Calculated properties

We ran DD-r2SCANH on LiAlC [R-3m] and found that its computed electronic band gap is 2.09 eV.
When TlIn₇P₈ [P4̄2m] is calculated with evGW0, the computed electronic band gap is 1.20 eV.